Computed values

formula & symmetry & system & measured & theory & remark & result \\
\hline
ZnMoN$_2$ & No. 194 & (11-20) facet, 7.2 Å thick layer & - & DFT-HSE06 & - & calculated minimum vertical band gap 0.749 eV \\
ZnAs$_2$ & No. 96 & (001) facet, 14.5 Å thick layer & - & DFT-PBEsol & - & EA 3.67 eV \\
SrMgZn$_2$ & No. 166 & (11-20) facet, 6.9 Å thick layer & - & DFT-PBEsol & - & work function Φ 3.53 eV \\
RbPb2Br5 & I4/mcm & - & a = 8.43, c = 14.5 Å (K3_4) & DFT-r2SCAN & - & length of lattice vector a 8.478 angstrom; c lattice constant 14.85 angstrom \\
RbCdZrF$_7$ & No. 63 & Cs$_\text{Rb}$ center, site fraction 1/4 & - & DFT-r2SCAN & - & length of lattice vector a 6.806 angstrom; b 11.10 angstrom; c lattice constant 8.526 angstrom; average distance from the dopant site to its 10 nearest neighbors 3.097 angstrom; relative change in volume per atom -0.104 % \\
cubic antiperovskite Ca$_3$GeO & - & S$_\text{O}$ center, site fraction 1/8 & - & MS0 & doubtful: it includes the strain energy of another functional's geometry & energy of substitution 3.85 eV \\
Na$_2$RaAs$_2$ & No. 139 & Si$_\text{As}$ center, site fraction 1/18 & - & DFT-r2SCAN & - & length of lattice vector a 4.799 angstrom; c lattice constant 12.26 angstrom; mean dopant–nearest-neighbour distance 2.418 angstrom; relative change in volume per atom 0.465 % \\
Nb4W5 & I4/mmm & - & - & DFT-PBEsol & - & calculated band gap 0.00 eV \\